Computed values

1. chalcopyrite zinc germanium phosphide in I$\bar{4}$2d, +2% strain applied along the [110] axis: DFT-PBEsol computed bandgap 1.01 eV [measured: unstrained ZnGeP2 (I-42d): band gap 2.2 eV]
2. YScTe4 in C2/m: mBEEF (remark: doubtful: it includes the strain energy of another functional's geometry) total energy with respect to the C2/c-ordered phase 2.720 meV atom⁻¹
3. Y5O7 in C2/m: DFT-HSE06 volume per atom 13.6 Å³ per atom
4. NbNi2 in P63/mmc, -1% biaxial strain in the (0001) plane: DFT-r2SCAN ε$_{⊥}$ (normal to the (0001) plane) 0.754 %
5. ScTiCu$_{4}$Ga$_{2}$ in P4/mmm: MACE-MPA-0 (machine-learned potential) volume per atom 14.5 Å³ per atom
6. TiSeS$_{4}$ in P2/m, (100) in-plane biaxial strain of -1.2%: DFT (LDA) computed bandgap 0.51 eV
7. C$_{4}$N$_{5}$S$_{3}$ in P$\bar{1}$, pressurized to 4.5 GPa: r²SCAN+D3(BJ) cell length a 3.911 Å, lattice constant b 8.039 Å, unit-cell parameter c 9.430 Å, calculated density 2.563 g/cc, mean NN distance 1.424 Å
8. NbFe$_{2}$ in Fd$\bar{3}$m: DFT (LDA) computed bandgap 0.00 eV